Simulation summary

free-standing ZrO₂ slab (parent phase: antipolar orthorhombic Pbca, orientation: (001), cation layers: 6), indexed on a 10.1 × 5.3 × 5.1 Å cell, bare, doped with 1 Si for Zr per 53 Å² cell, dopants in the middle layers | r2SCAN+rVV10 (remark: not checked against measurements) | mean CN_eff(Si) 4.0 | mean distance from Si to its bonded neighbours 1.659 angstrom | average Bader charge on the silicon atoms 3.20 e | average change in host bond vectors far from the dopant sites 0.09 angstrom